r²SCAN+rVV10 run on (2×1) reconstruction of clean Si(001), band of the scissor of SiH2 bonded to Cl and Si (one mode per cell) at the reacting site after the step SiH3Cl(g) → SiH2Cl* + H* (at the two atoms of one dimer (bare Si and bare Si)), cell covering 2.4 square nanometres (remark: the product may have lower forms) finished: harmonic wavenumber = 929 cm-1, harmonic wavenumber with D in place of H = 672 cm-1
RPBE at r²SCAN's lattice run on α-quartz silica, O-P pair (Oᵢ–P_Si), charge +1, C1 symmetry, local vibrational mode: the highest of 2, shared by the defect's P and O, in a phonon gap (remark: its lab check passed, but had no case like this) finished: harmonic wavenumber = 960 cm-1